An O atom (neighbours In at 2.15 Å (which has 5 O), In at 2.16 Å (6 O), In at 2.25 Å (4 O), In at 2.34 Å (5 O); 2.33 Å from the defect) at an O vacancy (charge 0; the missing O was bonded to 4 In; nearest metals In at 1.7 Å, In at 2.2 Å, In at 2.3 Å, In at 2.6 Å and In at 3.8 Å) in amorphous In2O3 (1 eV broadening, energy scale calibrated to ZnO's measured peak) was studied in r²SCAN with a full core hole (remark: not checked against measurements; a learned potential made the glass; it may ionize in a larger cell; includes a lasting rearrangement of the glass), where its peak cross-section of the O K-edge absorption (1st of 3 peaks) equals 1.09 Mb, its peak cross-section of the O K-edge absorption (2nd of 3 peaks) equals 0.63 Mb and its peak cross-section of the O K-edge absorption (3rd of 3 peaks) equals 0.62 Mb.

Within r2SCAN, a Mg_Hf-C_O pair in ordered Hf0.5Zr0.5O2 in Pc (ferroelectric orthorhombic phase with alternating (001) planes of Hf and Zr, q = -2, at the O site neighboring 2 Hf at 2.04–2.14 Å and 1 Zr at 2.17 Å) is found to have a Bader charge of O (one atom 1.4 Å from the defect's centre) of -1.22 e, a Bader charge of O (one atom 2.3 Å from the defect's centre) of -1.38 e, a Bader charge of O (one atom 2.4 Å from the defect's centre) of -1.32 e, a Bader charge of Zr (one atom 2.6 Å from the defect's centre) of 2.46 e, a Bader charge of O (one atom 2.7 Å from the defect's centre) of -1.37 e and a Bader charge of O (one atom 2.9 Å from the defect's centre) of -1.33 e.

ReF6 + AlI3 → ReF5I + AlFI2 (gas-phase ligand exchange) was studied in PBE0-D3(BJ)//ωB97X-D3(BJ) (remark: not checked against measurements; strong spin-orbit coupling is left out), where its reaction enthalpy at 298 K equals -20.8 kJ/mol.

Within r²SCAN molecular dynamics, the Si recoil in disilicon dinitride oxide (sinoite-type, c < b < a setting, N_3O_1 site, 200-atom supercell, 0 K, PKA direction ~3° from [-100], 15° from a nearest-neighbour bond direction, impact parameter 0.2 Å to the Si atom 3.1 Å ahead, one run with a 27.1 eV PKA) is found to have a time of the highest potential energy of 47.1 fs, a distance of the struck atom from its site (at the highest potential energy) of 1.12 Å, a closest N-N approach in the cell of 2.44 Å, a closest N-O approach in the cell of 1.68 Å, a closest N-Si approach in the cell of 1.50 Å and a closest O-O approach in the cell of 2.33 Å.

manganese cluster (n = 6) on a bare MgO(100) substrate (best structure from the search, no reaction with the substrate) was studied in HSE06+D3(BJ)//r²SCAN+rVV10 (remark: the same calculation in r2SCAN+rVV10 missed its lab check), where its binding energy per atom against isolated adatoms (positive if bound) equals 0.63 eV, its binding energy per atom against free atoms (positive if bound) equals 1.52 eV and its energy to split into adsorbed clusters of 4 and 2 atoms equals 1.37 eV.

cation-codoped polar orthorhombic Hf0.5Zr0.5O2 containing Sr (6.25% of cation sites) and Ta (12.5% of cation sites) (zero stress, one Hf13Zr13Ta4Sr2O64 special quasirandom structure (SQS)) was studied in r²SCAN+rVV10 (remark: not checked against measurements), where its Hill bulk modulus equals 204 GPa and its Hill shear modulus equals 99 GPa.

Within one-shot HSE06 on r²SCAN+rVV10 orbitals and geometries, a slab model of the monoclinic ZrO2 (001) surface (P21/c, free-standing, 6 cation layers) (unpassivated slab, 2×1 in-plane supercell, 1 Zn in place of Zr and 1 missing O per 54 Å², dopants in the second cation plane) (remark: not checked against measurements) is found to have a solution energy (taking up wurtzite ZnO and giving off monoclinic ZrO2) of 0.956 eV per Zn.

Within rev-vdW-DF2, an ordered monolayer of the carboxylic acid C7H6O2 (R-COOH → RCOO* + ½ H2, R = phenyl) on bare Ta(110) surface (packing density 4.35 molecules/nm², 2 per supercell) (remark: this kind of calculation missed its lab check; a carboxylate has bent over, and binds through its carbon too) is found to have a monolayer thickness (from the uncoated surface's top atom to the molecules', not counting H) of 5.9 Å.

Within HSE06, CH-substituted 1T-PtS2 single layer, CH on the S sublattice, free-standing (remark: a hybrid suits the metal reservoir poorly; a lower bound, as the guest's own compounds aren't counted; not checked against measurements) is found to have a formation energy when neutral (Pt-rich, with C from graphite and H from H2 gas) of 2.44 eV and a formation energy when neutral (S-rich, with C from graphite and H from H2 gas) of 3.15 eV.

Vanadium replacing In in rhombohedral indium gallium zinc oxide in R3m (ordered model, q = +1, 1 unpaired electron(s), no phonon–free-carrier scattering, 1×10²⁰ cm⁻³ defects, direction-averaged) was studied in PBEsol (partly with r²SCAN force constants) + T-matrix and Boltzmann transport (remark: the same calculation in r2SCAN missed its lab check on dopants that give free carriers; leaves out scattering by the defect's spin or reorientation; the change in the bonds probably reaches beyond the atoms calculated; the real, disordered material conducts heat much less well; sensitive to a small gap between the defect's levels), where its lattice thermal conductivity at 300 K (with only the defect's mass change) equals 21.7 W/(m K).

The etch step Br2(g) → Br (on a further Ge) + Br (on the site's own Ge), with the surface's Ge-Ge and Ge-Ge (the named bond) parted (the first reaction of Br2 near the Ge-Ge back bond of (*Ge)2GeF2; once the site has reacted with 1 F2) on Ge(111), with one F on each top Ge atom (1.25 nm² cell) was studied in r²SCAN+rVV10 (remark: an adsorbed atom starts beneath the surface), where its zero-point correction to the activation barrier (from the adsorbed state) equals -0.02 eV, its zero-point correction to the transition-state energy (relative to the separated reactants) equals 0.00 eV, its zero-point correction to the adsorption energy before reaction equals 0.01 eV and its zero-point correction to the reaction energy (from the separated reactants to the product) equals 0.01 eV.

Within r²SCAN+rVV10, a single Nb adatom at a close-packed step on the Cu(100) surface (remark: this method missed its lab check on metal adatoms; functionals disagree on its spin; one such structure, met by chance) is found to have an adsorption energy from the free atom, once it has entered or rearranged the surface of -4.741 eV.